formula & symmetry & system & functional & static ε$_{r}$ \\
\hline
Be$_{3}$S$_{2}$Se$_{2}$Zn & R3m, #160 & -3% biaxial strain in the (0001) plane & r²SCAN & 7.7 \\